Crystal; Symmetry; Case; Theory; Remark; Energy relative to the R3m order with 25% unlike pairs [meV/atom]
Cd2STe; R3m; R3m order with 50% unlike pairs; BEEF-vdW; -; 2.580
rhombohedral TiSiC2; R3m; R3m order with 38% unlike pairs; WC; doubtful: it includes the strain energy of another functional's geometry; 24.59